- ordered Rb0.5Na0.5Mg0.75Cd0.25Bi (Fmm2): PBEsol compression modulus 17 GPa
- NbPdSi (P-62m): r2SCAN lattice parameter along the a axis 6.423 Å, lattice parameter c 3.806 Å, D_calc 8.332 g/cm3, mean distance to the closest neighbouring atom 2.512 Å, shortest interatomic distance 2.429 Å
- InAl2NP2 (I-4m2): MACE-MPA-0+D3(BJ) (machine-learned potential) volume per atom 18 Å³ per atom
- ordered CsMg0.5Cd0.5Sb0.25As0.75 (Fmm2): PBEsol harmonic average of the effective mass of holes over crystal directions 0.443 m0, Voigt–Reuss–Hill shear modulus 14.09 GPa, E_VRH 34.27 GPa, maximum zone-centre vibrational frequency of the computational cell 244.6 cm⁻¹, energy relative to the composition-weighted average of Cs2MgCdAs2 and Cs2MgCdSb2 in their P-4m2 forms 8.417 meV per atom, ν_VRH 0.216